Calculated properties

## Zr2AuB2 in Cmmm, no. 65
r²SCAN results
density of states within about 0.4 eV of the Fermi level: 0.449 states/eV per atom

## A15 Ta3Au in Pm-3n, Ag substituting for Au, 1 in 8
r²SCAN results
density of states within about 0.4 eV of the Fermi level: 1.071 states/eV per atom

## L12 TiRh3, Re(Ti), 12.5% Re
mTASK results
density of states within about 0.4 eV of the Fermi level: 0.628 states/eV per atom

## La2Ir4NiGe3 in P-4m2
HSE06 results
density of states within about 0.4 eV of the Fermi level: 0.429 states/eV per atom